Computed values

cadmium metastannate in P2$_{1}$/m, No. 11 by MACE-MPA-0 (machine-learned potential) -> lowest optical phonon frequency at Γ (imaginary shown as negative) 45.31 1/cm
Zn$_{2}$Cu$_{4}$Ge$_{2}$S$_{4}$TeSe$_{3}$ in P1, No. 1 by DFT-PBEsol -> mixing energy relative to Cu$_{2}$ZnGeS$_{2}$Te$_{2}$ and Cu$_{2}$ZnGeS$_{2}$Se$_{2}$ in the C2 structure 6.101 meV/atom
Ti$_{3}$SiC in Pnma, No. 62, (001) surface, 17.6-Å-thick slab by N12 -> DOS near E$_{F}$ (about ±0.2 eV) 0.815 states/eV per atom
CuSr$_{2}$O$_{2}$ClI in I4mm, No. 107, (100) surface, 9.9-Å-thick slab by BEEF-vdW -> DOS near E$_{F}$ (about ±0.2 eV) 0.365 states/eV per atom
GaCrV$_{2}$O$_{6}$ in R3, No. 146, neutral interstitial vanadium, supercell of 40 atoms by hybrid DFT (HSE06) -> computed highest occupied to lowest unoccupied eigenvalue gap 0.564 eV, net spin magnetic moment per cell 9 μB, highest spin moment of any atom 2.493 μB
magnesium orthostannate in Pbam, No. 55 by DD-r2SCANH -> computed energy band gap 6.36 eV
AgYLaMg in P4mm, No. 99 by hybrid DFT (HSE06) -> computed energy band gap 0.00 eV
MgSc3Zn, (010) film, about 10 Å thick ({001} on the underlying tetragonal axes), with Lu for the outermost Sc by r2SCAN-L -> DOS near E$_{F}$ (about ±0.2 eV) 0.917 states/eV per atom
Pd$_{3}$Np in P6$_{3}$/mmc, No. 194, (0001) surface, 7.1-Å-thick slab by r2SCAN+SOC (remark: doubtful: it includes the strain energy of another functional's geometry) -> γ$_{surf}$ 0.75 J/m²
ruthenium monoboride in P6$_{3}$/mmc, No. 194, (10$\bar{1}$0) surface, 12.3-Å-thick slab by r2SCAN+SOC -> DOS near E$_{F}$ (about ±0.2 eV) 0.374 states/eV per atom
NiCaCN in P4/nmm, No. 129 by MACE-MPA-0 (machine-learned potential) (remark: without LO-TO splitting) -> top zone-centre optical mode 1327 1/cm
Ge2Bi2S5 in P-3m1, sheet, 1 layer by rVV10 -> E$_{vac}$ − E$_{CBM}$ 5.27 eV
AcOH in F-43m, (110) surface, 6.2 Å film by TM -> γ$_{surf}$ 0.87 J/m²
Al$_{2}$GaInO$_{6}$ in C2/c, No. 15, (001) surface, 5.2-Å-thick slab by WC (remark: doubtful: it includes the strain energy of another functional's geometry) -> γ$_{surf}$ 1.28 J/m²
Al$_{2}$CoRu$_{2}$ in I4/mmm, No. 139, (001) surface, 14.0-Å-thick slab by DFT (LDA) -> γ$_{surf}$ 1.44 J/m²
SnCdK$_{2}$S$_{4}$ in C2, No. 5 by DFT (LDA) -> computed largest energy gap near the Fermi level 1.860 eV, computed highest occupied to lowest unoccupied eigenvalue gap 1.860 eV; vs observed: SnCdK2S4 (monoclinic): band gap 2.2 eV